Simulation summary

Ga3Y2Ge in Pmm2, #25 by r2SCAN => principal component of the electric field gradient at the germanium site -4.95 ×10²¹ V/m², (V_xx − V_yy)/V_zz at the Ge site 0.31, absolute value of the nuclear quadrupole coupling constant of germanium 23.5 MHz, maximum germanium nuclear quadrupole resonance (NQR) frequency 3.88 MHz
Zn4Ni2Y3 in C2/m, #12 by r2SCAN => principal component of the electric field gradient at the nickel site 5.66 ×10²¹ V/m², (V_xx − V_yy)/V_zz at the Ni site 0.30, absolute value of the nuclear quadrupole coupling constant of nickel 22.2 MHz, maximum nickel nuclear quadrupole resonance (NQR) frequency 11.3 MHz
Ta3Ag2TeS6 in Amm2, #38 by r2SCAN => principal component of the electric field gradient at the silver site -8.55 ×10²¹ V/m², (V_xx − V_yy)/V_zz at the Ag site 0.82, principal component of the electric field gradient at the tellurium site 84.4 ×10²¹ V/m², (V_xx − V_yy)/V_zz at the Te site 0.11
Ga7ZnSr2 in P-4m2, #115 by r2SCAN => principal component of the electric field gradient at the strontium site 2.14 ×10²¹ V/m², (V_xx − V_yy)/V_zz at the Sr site 0.57, absolute value of the nuclear quadrupole coupling constant of strontium 15.8 MHz, maximum strontium nuclear quadrupole resonance (NQR) frequency 2.56 MHz, principal component of the electric field gradient at the zinc site -4.40 ×10²¹ V/m², (V_xx − V_yy)/V_zz at the Zn site 0.00
SnAl3Zn4Ba2 in P-4m2, #115 by r2SCAN => principal component of the electric field gradient at the barium site 3.45 ×10²¹ V/m², (V_xx − V_yy)/V_zz at the Ba site 0.76, absolute value of the nuclear quadrupole coupling constant of barium 19.7 MHz, maximum barium nuclear quadrupole resonance (NQR) frequency 10.7 MHz, principal component of the electric field gradient at the tin site -14.1 ×10²¹ V/m², (V_xx − V_yy)/V_zz at the Sn site 0.00
V2InCl6 in P-31m, #162 by r2SCAN+U+rVV10 => principal component of the electric field gradient at the indium site -0.46 ×10²¹ V/m², (V_xx − V_yy)/V_zz at the In site 0.00, absolute value of the nuclear quadrupole coupling constant of indium 8.54 MHz, maximum indium nuclear quadrupole resonance (NQR) frequency 1.42 MHz, principal component of the electric field gradient at the vanadium site -0.03 ×10²¹ V/m², principal component of the electric field gradient at the chlorine site -9.01 ×10²¹ V/m²
Na2CeSnCl8 in P2/m by r2SCAN+rVV10 => principal component of the electric field gradient at the sodium site 0.46 ×10²¹ V/m², (V_xx − V_yy)/V_zz at the Na site 0.50, absolute value of the nuclear quadrupole coupling constant of sodium 1.17 MHz, maximum sodium nuclear quadrupole resonance (NQR) frequency 0.608 MHz, principal component of the electric field gradient at the tin site -10.3 ×10²¹ V/m², (V_xx − V_yy)/V_zz at the Sn site 0.30
C14H14IN3O3S in P-1, #2 by r2SCAN+rVV10 => principal component of the electric field gradient at the sulfur site 3.20 ×10²¹ V/m², (V_xx − V_yy)/V_zz at the S site 0.22, absolute value of the nuclear quadrupole coupling constant of sulfur 5.36 MHz, maximum sulfur nuclear quadrupole resonance (NQR) frequency 2.70 MHz, principal component of the electric field gradient at the iodine site 181 ×10²¹ V/m², (V_xx − V_yy)/V_zz at the I site 0.03
SnZrS2 in R-3m, #166 by r2SCAN => principal component of the electric field gradient at the sulfur site 4.23 ×10²¹ V/m², (V_xx − V_yy)/V_zz at the S site 0.00, absolute value of the nuclear quadrupole coupling constant of sulfur 7.09 MHz, maximum sulfur nuclear quadrupole resonance (NQR) frequency 3.55 MHz
MgBaSb2 in I4/mmm, #139 by r2SCAN+rVV10 => principal component of the electric field gradient at the barium site 0.26 ×10²¹ V/m², (V_xx − V_yy)/V_zz at the Ba site 0.00, absolute value of the nuclear quadrupole coupling constant of barium 1.46 MHz, maximum barium nuclear quadrupole resonance (NQR) frequency 0.729 MHz, principal component of the electric field gradient at the magnesium site 0.02 ×10²¹ V/m²
Ti3Pd2Zn in Pmmm by r2SCAN => principal component of the electric field gradient at the palladium site 1.04 ×10²¹ V/m², (V_xx − V_yy)/V_zz at the Pd site 0.33, absolute value of the nuclear quadrupole coupling constant of palladium 16.6 MHz, maximum palladium nuclear quadrupole resonance (NQR) frequency 4.89 MHz, principal component of the electric field gradient at the zinc site -4.46 ×10²¹ V/m², (V_xx − V_yy)/V_zz at the Zn site 0.29
Cu2PuCl8 in P-1 by r2SCAN+U+rVV10 => principal component of the electric field gradient at the copper site -14.7 ×10²¹ V/m², (V_xx − V_yy)/V_zz at the Cu site 0.17, absolute value of the nuclear quadrupole coupling constant of copper 78.3 MHz, maximum copper nuclear quadrupole resonance (NQR) frequency 39.3 MHz
Fe4GeAs3 in Pm, #6 by r2SCAN => principal component of the electric field gradient at the germanium site -7.37 ×10²¹ V/m², (V_xx − V_yy)/V_zz at the Ge site 0.31, absolute value of the nuclear quadrupole coupling constant of germanium 34.9 MHz, maximum germanium nuclear quadrupole resonance (NQR) frequency 5.78 MHz
Pd3NiTi2HfAs4 in Pm, #6 by r2SCAN => principal component of the electric field gradient at the hafnium site 9.56 ×10²¹ V/m², (V_xx − V_yy)/V_zz at the Hf site 0.38, absolute value of the nuclear quadrupole coupling constant of hafnium 779 MHz, maximum hafnium nuclear quadrupole resonance (NQR) frequency 164 MHz, principal component of the electric field gradient at the nickel site 3.18 ×10²¹ V/m², (V_xx − V_yy)/V_zz at the Ni site 0.09
Bi2ZnTi4 in I4/mcm, #140 by r2SCAN => principal component of the electric field gradient at the titanium site 1.98 ×10²¹ V/m², (V_xx − V_yy)/V_zz at the Ti site 0.30, absolute value of the nuclear quadrupole coupling constant of titanium 11.8 MHz, maximum titanium nuclear quadrupole resonance (NQR) frequency 2.51 MHz, principal component of the electric field gradient at the zinc site 4.01 ×10²¹ V/m², (V_xx − V_yy)/V_zz at the Zn site 0.00
Ag2TiV2S6 in C2/m by r2SCAN => principal component of the electric field gradient at the silver site -20.5 ×10²¹ V/m², (V_xx − V_yy)/V_zz at the Ag site 0.02, principal component of the electric field gradient at the titanium site 1.99 ×10²¹ V/m², (V_xx − V_yy)/V_zz at the Ti site 0.73, absolute value of the nuclear quadrupole coupling constant of titanium 11.9 MHz, maximum titanium nuclear quadrupole resonance (NQR) frequency 2.41 MHz
CsRb2PdF5 in P4/mbm by r2SCAN => principal component of the electric field gradient at the cesium site -5.91 ×10²¹ V/m², (V_xx − V_yy)/V_zz at the Cs site 0.00, absolute value of the nuclear quadrupole coupling constant of cesium 0.490 MHz, maximum cesium nuclear quadrupole resonance (NQR) frequency 0.105 MHz, principal component of the electric field gradient at the rubidium site -5.07 ×10²¹ V/m², (V_xx − V_yy)/V_zz at the Rb site 0.43
Li2ZnRhF8 in Cmmm by r2SCAN => principal component of the electric field gradient at the lithium site 0.073 ×10²¹ V/m², (V_xx − V_yy)/V_zz at the Li site 0.26, absolute value of the nuclear quadrupole coupling constant of lithium 0.071 MHz, maximum lithium nuclear quadrupole resonance (NQR) frequency 0.036 MHz, principal component of the electric field gradient at the zinc site -10.4 ×10²¹ V/m², (V_xx − V_yy)/V_zz at the Zn site 0.49
MoLiNaF6 in C2/c, #15 by r2SCAN+U => principal component of the electric field gradient at the sodium site -0.59 ×10²¹ V/m², (V_xx − V_yy)/V_zz at the Na site 0.23, absolute value of the nuclear quadrupole coupling constant of sodium 1.47 MHz, maximum sodium nuclear quadrupole resonance (NQR) frequency 0.744 MHz, principal component of the electric field gradient at the lithium site 0.07 ×10²¹ V/m², (V_xx − V_yy)/V_zz at the Li site 0.83
Ga2Au4Cu3 in C2/m, #12 by r2SCAN => principal component of the electric field gradient at the gallium site 1.82 ×10²¹ V/m², (V_xx − V_yy)/V_zz at the Ga site 0.24, absolute value of the nuclear quadrupole coupling constant of gallium 7.52 MHz, maximum gallium nuclear quadrupole resonance (NQR) frequency 3.80 MHz
Y3HfSb5 in P63/mcm by r2SCAN+rVV10 => principal component of the electric field gradient at the yttrium site 1.54 ×10²¹ V/m², (V_xx − V_yy)/V_zz at the Y site 0.75, principal component of the electric field gradient at the hafnium site -18.8 ×10²¹ V/m², (V_xx − V_yy)/V_zz at the Hf site 0.00, absolute value of the nuclear quadrupole coupling constant of hafnium 1530 MHz, maximum hafnium nuclear quadrupole resonance (NQR) frequency 328 MHz
NiTa3B3 in Cmcm, #63 by r2SCAN => principal component of the electric field gradient at the nickel site 3.79 ×10²¹ V/m², (V_xx − V_yy)/V_zz at the Ni site 0.39, absolute value of the nuclear quadrupole coupling constant of nickel 14.8 MHz, maximum nickel nuclear quadrupole resonance (NQR) frequency 7.61 MHz
Co4Sc3P4 in Immm, #71 by r2SCAN => principal component of the electric field gradient at the cobalt site -3.38 ×10²¹ V/m², (V_xx − V_yy)/V_zz at the Co site 0.90, absolute value of the nuclear quadrupole coupling constant of cobalt 34.3 MHz, maximum cobalt nuclear quadrupole resonance (NQR) frequency 6.72 MHz
GaZn6CuBa2 in R-3m, #166 by r2SCAN => principal component of the electric field gradient at the gallium site 3.11 ×10²¹ V/m², (V_xx − V_yy)/V_zz at the Ga site 0.00, absolute value of the nuclear quadrupole coupling constant of gallium 12.9 MHz, maximum gallium nuclear quadrupole resonance (NQR) frequency 6.43 MHz